a single Ag adatom at a close-packed step of Ir(100) | PBEsol | ΔE(terrace → step foot) -0.213 eV
a single Cr adatom at a B step (with a triangular microfacet) of Au(111) | RPBE | ΔE(terrace → step foot) -0.546 eV